Within DFT (r2SCAN), polar orthorhombic (Pca21) ZrO2 with Ni on 6.25% of the cation sites and compensating vacancies on 3.12% of the O sites (stress-free, one quasi-random Zr30Ni2O62 cell, single domain, axis 1 the long one and 3 along the polarization as counted from fluorite) (remark: not checked against measurements) is found to have a C11 of 308 GPa, a C22 of 365 GPa, a C33 of 372 GPa, a C23 of 128 GPa, a C13 of 94 GPa and a C12 of 125 GPa.
polar orthorhombic (Pca21) HfO2 with Mg on 3.12% of the cation sites and compensating vacancies on 1.56% of the O sites ((001) film at 0% biaxial strain, one quasi-random Hf31MgO63 cell, single domain, axis 1 the long one and 3 along the polarization as counted from fluorite) was studied in DFT (PBEsol) (remark: not checked against measurements), where its C11 equals 374 GPa, its C22 equals 385 GPa, its C33 equals 385 GPa, its C23 equals 128 GPa, its C13 equals 115 GPa and its C12 equals 146 GPa.
Within r2SCAN+rVV10, wurtzite Al₀.₆₇Sc₀.₃₃N alloyed with Be at 4.17% of the metal sites and O at 4.17% of the non-metal sites (0 GPa, Al₃₀Sc₁₆Be₂N₄₆O₂ quasirandom supercell, single configuration, one polar domain) (remark: not checked against measurements) is found to have a C11 of 297 GPa, a C12 of 142 GPa, a C13 of 127 GPa, a C33 of 203 GPa and a C44 of 101 GPa.
Al,Ti-codoped polar orthorhombic (Pca2_1) HfO₂ with Al on 6.25% and Ti on 3.12% of the cation sites and compensating vacancies on 1.56% of the O sites (at zero stress, single quasirandom Hf₂₉Al₂TiO₆₃ supercell without domain walls, tensor axes: 1 long axis, 3 along P (P = 0 in fluorite)) was studied in DFT (LDA) (remark: not checked against measurements), where its C11 equals 365 GPa, its C22 equals 401 GPa, its C33 equals 409 GPa, its C23 equals 139 GPa, its C13 equals 122 GPa and its C12 equals 152 GPa.